Within HSE06, a vacancy of O next to a vacancy of Zn in InGaZnO4 [P2/m] (with its cations ordered, in its lowest form at each charge) (remark: the supercell may bias an open shell's anisotropy; not checked against measurements) is found to have a lowest principal elastic dipole moment at charge +1 and E_F = E_v (positive sign: defect expands the lattice) of -1.6 eV, an intermediate principal component of the defect elastic dipole in charge state +1, Fermi energy at the valence-band maximum, positive for a defect that expands the host of 1.9 eV and a largest principal elastic dipole component, q = +1, Fermi level referenced to and set at the VBM (positive sign for lattice dilation) of 7.7 eV.
Within DD-r2SCAN, As incorporated on the N sublattice (As_N) in AlN (most favourable atomic arrangement for each defect charge) (remark: not checked against measurements) is found to have a lowest principal elastic dipole moment at charge +1 and E_F = E_v (positive sign: defect expands the lattice) of 21.2 eV, an intermediate principal component of the defect elastic dipole in charge state +1, Fermi energy at the valence-band maximum, positive for a defect that expands the host of 23.1 eV and a largest principal elastic dipole component, q = +1, Fermi level referenced to and set at the VBM (positive sign for lattice dilation) of 23.1 eV.